DFT results

1. KAs (P212121), (001) surface, 17.3 Å film: HISS ionization potential 2.32 eV
2. BaGeO3 (P212121), (100) surface, 4.6 Å film: DFT (PBEsol) ionization potential 5.84 eV
3. Rb2NiS2 (Immm), (100) surface, 10.3 Å film: hybrid DFT (HSE06) ionization potential 2.16 eV
4. Bi3InTe6 (Cmc21), (110)-oriented surface, t_film = 9.6 Å: HISS ionization potential 6.02 eV
5. SnPtO4 (I41md), (110)-oriented surface, t_film = 11.6 Å: HISS+SOC ionization potential 8.68 eV
6. ordered HgSe0.5Te0.5 (I-42d), (110)-oriented surface, t_film = 4.5 Å: DFT (PBEsol) ionization potential 5.17 eV
7. K5AuI4 (I4/mmm), (110)-oriented surface, t_film = 13.9 Å: DFT (PBEsol) ionization potential 5.38 eV
8. KNaPdS2 (Cmc21), (010)-oriented surface, t_film = 16.5 Å: DFT (PBEsol) ionization potential 3.61 eV